{"formula": "wurtzite AlN with Ca on 16.7% of the cation sites and Ti on 16.7% of the cation sites", "case": "(0001) film at 0% biaxial strain, one quasi-random Al32Ca8Ti8N48 cell, uniform polarization reversal through the layered hexagonal structure", "xc": "r2SCAN+rVV10", "remark": "this method missed its lab check; real films switch at far lower fields", "intrinsic coercive field from the path's steepest slope (forward) [MV/cm]": 31.2, "intrinsic coercive field from the path's steepest slope (backward) [MV/cm]": 29.6}
{"formula": "dysprosium-doped wurtzite AlN (25% of cation sites)", "case": "fully relaxed, one Al₃₆Dy₁₂N₄₈ SQS, uniform switching through the layered hexagonal (P6_3/mmc) structure", "xc": "r2SCAN", "remark": "the same calculation in r2SCAN+rVV10 missed its lab check; real films switch at far lower fields", "intrinsic coercive field from the path's steepest slope (forward) [MV/cm]": 29.4, "intrinsic coercive field from the path's steepest slope (backward) [MV/cm]": 27.0}
{"formula": "vacancy-compensated Zn-doped Pca2₁ ZrO₂, Zn on 3.12% of cation sites and vacancies on 1.56% of O sites", "case": "ε = -2% (biaxial), (001) film, Zr₃₁ZnO₆₃ SQS supercell, uniform P reversal along the tetragonal-mediated path", "xc": "r2SCAN", "remark": "the same calculation in r2SCAN+rVV10 missed its lab check; real films switch at far lower fields", "intrinsic coercive field from the path's steepest slope (forward) [MV/cm]": 8.9, "intrinsic coercive field from the path's steepest slope (backward) [MV/cm]": 7.0}
{"formula": "wurtzite AlN with Mg on 16.7% of the cation sites and Zr on 16.7% of the cation sites", "case": "(0001) film at +3% biaxial strain, one quasi-random Al32Mg8Zr8N48 cell, uniform polarization reversal through the layered hexagonal structure", "xc": "PBEsol", "remark": "the same calculation in r2SCAN+rVV10 missed its lab check; real films switch at far lower fields", "intrinsic coercive field from the path's steepest slope (forward) [MV/cm]": 8.7, "intrinsic coercive field from the path's steepest slope (backward) [MV/cm]": 8.1}